Calculated properties

formula; space group; functional; remark; alloy formation enthalpy from the P4mm parent compounds BiAlO₃ and LaAlO₃ [meV per atom]
LaBiAl2O6; I4mm; PBEsol; doubtful: the cell and its end members may not have kept one structure; 5.464